DFT results

compound, space group, method, average of the 14 shortest interatomic distances from the Hf site [Å]
monoclinic HfPd2CoSi4, Pm, DFT (r2SCAN), 2.949